First-principles data

Ta3Nb2Zn [P4/mmm] by r2SCAN => electron-phonon resistivity at 300 K 28 μΩ-cm
zinc lanthanum arsenide (Zn2LaAs2) [#164] by r2SCAN => electron-phonon resistivity at 300 K 59 μΩ-cm